{"formula": "a-Al2O3 with an areal fluorine density of 7.2×10¹⁴ cm⁻²", "case": "ligand transfer F* + B(CH3)3 → CH3* + BF(CH3)2, which hands CH3 to a top Al atom (originally bonded to 2 O and 2 F), A = 1.11 nm² per surface cell", "xc": "RPBE//r²SCAN+rVV10", "remark": "not checked against measurements; one patch of a glass that a learned potential made; the surface is metastable, as it has a lower form", "energy of the deepest minimum found relative to the separated reactants [eV]": 0.28, "ΔE_reaction, most strongly bound state found to noninteracting products [eV]": -0.01}
{"formula": "Si3Ge (P-4m2) with Te on 3.12% of the Ge sites (3.8×10²⁰ cm⁻³)", "case": "ordered alloy, periodic array of neutral dopants, at the undoped r2SCAN lattice, no spin-orbit coupling", "xc": "HSE06 on r²SCAN geometries", "remark": "not checked against measurements", "energy of the lowest split conduction-band-edge level in the doped crystal relative to the undoped edge [eV]": -0.321, "spectral weight of the lowest level of the split conduction band edge [%]": 68, "energy of the second-lowest split conduction-band-edge level in the doped crystal relative to the undoped edge [eV]": 0.191, "spectral weight of the second-lowest level of the split conduction band edge [%]": 24}